ordered Mg$_{0.75}$Zn$_{0.25}$Ga (space group C2/m) / DFT (r2SCAN) / DOS at the Fermi level: 0.33 per eV per atom
PdGa8 (space group I4/mmm) / DFT (r2SCAN) / Pd 4d orbital occupancy per atom: 9.3 / occupied Pd 4d band center relative to the Fermi level: -3.50 eV / Ga 4s orbital occupancy per atom: 1.2 / occupied Ga 4s band center relative to the Fermi level: -5.46 eV / Ga 4p orbital occupancy per atom: 1.8 / occupied Ga 4p band center relative to the Fermi level: -4.34 eV
Sr2PtCl8 (space group C2/m) / r²SCAN+rVV10 / electron effective mass m$_{n}$* (density of states): 2.1 m_e / CB effective density of states at 300 K: 7.5e+19 cm^-3 / energy separation between the two lowest conduction bands: 0.54 eV / effective mass of holes: 3.2 m_e / hole density-of-states effective mass: 5.7 m_e / hole effective density of states (Nv) at 300 K: 3.4e+20 cm^-3
K2LiAlP2 (space group Ibam) / DFT (r2SCAN) / electron effective mass m$_{n}$* (density of states): 0.92 m_e / CB effective density of states at 300 K: 2.2e+19 cm^-3 / energy separation between the two lowest conduction bands: 0.67 eV / effective mass of holes: 1.7 m_e / hole density-of-states effective mass: 3.3 m_e / hole effective density of states (Nv) at 300 K: 1.5e+20 cm^-3
Ba$_{2}$Pd$_{6}$AgB (space group R-3m) / DFT (r2SCAN) / plasma energy: 2.65 eV / r.m.s. Fermi speed: 5.08 ×10⁵ m/s / λ × ρ$_{0}$: 37.5 ×10⁻¹⁶ Ω m² / ħω_p,min: 2.52 eV / largest intraband plasma frequency: 2.72 eV / ρ × λ (best axis): 37.4 ×10⁻¹⁶ Ω m²
Rh$_{5}$SnSi (space group P4/mmm) / DFT (r2SCAN) / 11 component of the elastic stiffness tensor in Voigt notation: 307 GPa / 12 component of the elastic stiffness tensor in Voigt notation: 160 GPa / 13 component of the elastic stiffness tensor in Voigt notation: 188 GPa / 33 component of the elastic stiffness tensor in Voigt notation: 312 GPa / 44 component of the elastic stiffness tensor in Voigt notation: 91.6 GPa / 66 component of the elastic stiffness tensor in Voigt notation: 106 GPa
AgScTe2 (space group R3m) / r²SCAN+rVV10 / Ag 4d orbital occupancy per atom: 9.9 / centroid of the occupied Ag 4d PDOS (E$_{VBM}$ = 0): -4.43 eV / Sc 3d orbital occupancy per atom: 1.7 / centroid of the occupied Sc 3d PDOS (E$_{VBM}$ = 0): -2.61 eV / Te 5s orbital occupancy per atom: 1.8 / centroid of the occupied Te 5s PDOS (E$_{VBM}$ = 0): -11.35 eV
Sc$_{11}$Pd$_{4}$Ga$_{9}$ (space group Cmmm) / DFT (r2SCAN) / average volume per atom: 18.4 Å³ per atom